{"formula": "diamond cubic Si", "sg": "Fd-3m", "case": "interstitial O, charge 0, C2 symmetry", "xc": "RPBE at r2SCAN's lattice", "O–Si separation averaged over 2 neighbours of the defect's oxygen atom (64-site supercell, single-k-point sampling) [Å]": 1.636}